Computed values

compound  space group  case  method  remark  result  measured
Co$_2$Ti$_2$Y  Fmmm  -  LDA+U  -  average DOS within approximately ±0.4 eV of the Fermi level 0.854 states/eV per atom  -
Au$_5$Cr  Cmmm  -2.25% equibiaxial strain in (001)  PBEsol+SOC  -  average DOS within approximately ±0.4 eV of the Fermi level 0.444 states/eV per atom; maximum site-projected spin moment 3.556 μB; largest magnitude of the atomic orbital moment μ$_L$ 0.027 μB  -
monoclinic V$_{10}$CrMo  C2/m  -  PBEsol  doubtful: it relaxed to a cell whose proportions differ from the given one's by over 8%  average DOS within approximately ±0.4 eV of the Fermi level 1.386 states/eV per atom; Voigt–Reuss–Hill shear modulus 43.35 GPa; polycrystalline Young's modulus (Hill) 121.6 GPa; largest normal-mode wavenumber at the simulation cell's Brillouin-zone center 296.0 cm-1; mixing enthalpy with respect to Cmmm V$_5$Cr and Cmmm V$_5$Mo 4.793 meV atom⁻¹; ν$_H$ 0.403  -
IrPtTaZn  I$\bar{4}$m2  -  r2SCAN  -  average DOS within approximately ±0.4 eV of the Fermi level 0.299 states/eV per atom  -
NPY$_{10}$  P2/m  +2% equibiaxial strain in (001)  HISS  -  average DOS within approximately ±0.4 eV of the Fermi level 1.022 states/eV per atom; ΔE vs. the undeformed cell 9.434 meV atom⁻¹; average in-plane stress (σ$_{xx}$ + σ$_{yy}$)/2 (tensile > 0) 2.403 GPa  -
CeMnGe  P4/nmm  -  r2SCAN  -  average DOS within approximately ±0.4 eV of the Fermi level 1.772 states/eV per atom; largest normal-mode wavenumber at the simulation cell's Brillouin-zone center 273.4 cm-1  -
Pb3W2N6  I4/mmm  on the lattice of Ca3W2N6  PBEsol  -  average DOS within approximately ±0.4 eV of the Fermi level 0.143 states/eV per atom  -
PSn  R3m  -  rVV10  doubtful: it relaxed to a cell whose proportions differ from the given one's by over 8%  average DOS within approximately ±0.4 eV of the Fermi level 0.120 states/eV per atom; largest normal-mode wavenumber at the simulation cell's Brillouin-zone center 305.0 cm-1  -
CoFeSi$_2$Sn$_2$  C2  -  HSE06  -  average DOS within approximately ±0.4 eV of the Fermi level 0.369 states/eV per atom; Voigt–Reuss–Hill shear modulus 82.36 GPa; polycrystalline Young's modulus (Hill) 209.8 GPa; largest normal-mode wavenumber at the simulation cell's Brillouin-zone center 323.6 cm-1; ν$_H$ 0.273; polycrystalline P-wave velocity 5.873 km/s  -
Zr4Ta4CuAu3  I4mm  -  PBEsol  -  average DOS within approximately ±0.4 eV of the Fermi level 0.812 states/eV per atom; Voigt–Reuss–Hill shear modulus 59.28 GPa; polycrystalline Young's modulus (Hill) 158.4 GPa; elastic constant C$_{11}$ 248.1 GPa; elastic constant C$_{12}$ 92.52 GPa; elastic constant C$_{13}$ 133.6 GPa  -
Hf$_2$In$_3$Mg$_6$Zr  C2/m  external pressure of 8 GPa  PBEsol  -  average DOS within approximately ±0.4 eV of the Fermi level 0.416 states/eV per atom  -
Ga$_4$TaV$_3$  Cm  -  PBEsol  -  average DOS within approximately ±0.4 eV of the Fermi level 0.588 states/eV per atom; Voigt–Reuss–Hill shear modulus 37.24 GPa; polycrystalline Young's modulus (Hill) 103.8 GPa; ν$_H$ 0.393; polycrystalline P-wave velocity 4.868 km/s; polycrystalline transverse sound velocity 2.045 km/s  -
HfMoZrCN2  Cmcm  -  TM  -  average DOS within approximately ±0.4 eV of the Fermi level 0.541 states/eV per atom  -
Fe$_2$Nb$_9$Ru  C2/m  under biaxial strain of +2% in the (001) plane, other dimensions fixed  optB88-vdW  -  average DOS within approximately ±0.4 eV of the Fermi level 0.886 states/eV per atom  -
AgMg$_4$Zn  Cmmm  -  r2SCAN  -  average DOS within approximately ±0.4 eV of the Fermi level 0.309 states/eV per atom; largest normal-mode wavenumber at the simulation cell's Brillouin-zone center 256.2 cm-1  -
InTi$_5$  P2/m  -  HSE06  -  average DOS within approximately ±0.4 eV of the Fermi level 0.866 states/eV per atom  -
As$_5$In$_6$Sb  Cm  -  r²SCAN+rVV10  -  average DOS within approximately ±0.4 eV of the Fermi level 0.060 states/eV per atom  -
Ir$_3$Mn  P2/m  -  PBEsol  -  average DOS within approximately ±0.4 eV of the Fermi level 1.050 states/eV per atom; largest normal-mode wavenumber at the simulation cell's Brillouin-zone center 258.2 cm-1; maximum site-projected spin moment 2.554 μB  -
Mg2Y6Ga3Si  I4mm  -  SCAN  -  average DOS within approximately ±0.4 eV of the Fermi level 0.630 states/eV per atom  -
CuSn$_4$  Ccce  -  PBEsol  -  average DOS within approximately ±0.4 eV of the Fermi level 0.431 states/eV per atom; Voigt–Reuss–Hill shear modulus 17.59 GPa; polycrystalline Young's modulus (Hill) 48.19 GPa; largest normal-mode wavenumber at the simulation cell's Brillouin-zone center 159.0 cm-1; ν$_H$ 0.370; polycrystalline P-wave velocity 3.332 km/s  -
Ba$_3$S$_6$Ti$_2$  I4/mmm  -  LDA  -  average DOS within approximately ±0.4 eV of the Fermi level 0.630 states/eV per atom; maximum site-projected spin moment 0.000 μB  -
Ir$_5$Ni  P4/mmm  -  r2SCAN  -  average DOS within approximately ±0.4 eV of the Fermi level 1.006 states/eV per atom; largest normal-mode wavenumber at the simulation cell's Brillouin-zone center 253.0 cm-1  -
HfIn$_6$Mg$_2$Zr$_3$  I4mm  -  r2SCAN  -  average DOS within approximately ±0.4 eV of the Fermi level 0.491 states/eV per atom  -
AlB2-type VB2  P6/mmm  -  PBEsol  -  average DOS within approximately ±0.4 eV of the Fermi level 0.388 states/eV per atom; Drude plasma energy ħω_p averaged over directions 6.147 eV; in-plane Drude plasma frequency 5.849 eV; c-axis unscreened plasma energy 6.705 eV; directionally averaged resistivity–mean free path product 7.123 10⁻¹⁶ Ω m²; ρ$_{0λ}$ within the basal plane 7.625 10⁻¹⁶ Ω m²  -
SV  P$\bar{6}$m2  -  PBEsol  -  average DOS within approximately ±0.4 eV of the Fermi level 0.684 states/eV per atom; Voigt–Reuss–Hill shear modulus 132.6 GPa; polycrystalline Young's modulus (Hill) 321.8 GPa; elastic constant C$_{11}$ 323.3 GPa; elastic constant C$_{12}$ 96.43 GPa; elastic constant C$_{13}$ 104.7 GPa  -
L10 MnPt  -  +0.8% axial strain in the [001] direction  MVS  doubtful: the run may have ended in a false, metastable or unconverged electronic or spin state  average DOS within approximately ±0.4 eV of the Fermi level 0.338 states/eV per atom; maximum site-projected spin moment 4.111 μB  unstrained MnPt (P4/mmm): ordered moment = 4.3 μB (for Mn, atomically ordered)
In3N2As  Cm  -  HSE12  -  average DOS within approximately ±0.4 eV of the Fermi level 0.044 states/eV per atom  -
AuCu$_2$Pd$_6$Zn$_3$  Cmmm  -  PBEsol  -  average DOS within approximately ±0.4 eV of the Fermi level 0.269 states/eV per atom; largest normal-mode wavenumber at the simulation cell's Brillouin-zone center 235.3 cm-1  -
Au$_2$SnSr$_2$  C2/m  -  rev-vdW-DF2  -  average DOS within approximately ±0.4 eV of the Fermi level 0.357 states/eV per atom  -
Fe$_2$Ni  C2/m  -  r2SCAN  -  average DOS within approximately ±0.4 eV of the Fermi level 0.952 states/eV per atom; spin polarisation in the vicinity of the Fermi level -72.11 %; maximum site-projected spin moment 2.958 μB  -
TaAgAl  Imma  -  r²SCAN+D3(BJ)  -  average DOS within approximately ±0.4 eV of the Fermi level 0.495 states/eV per atom  -
Bi$_5$O$_4$Y$_3$  C2  fixed Y$_3$Sc$_5$O$_4$ cell  HSEsol  -  average DOS within approximately ±0.4 eV of the Fermi level 0.164 states/eV per atom  -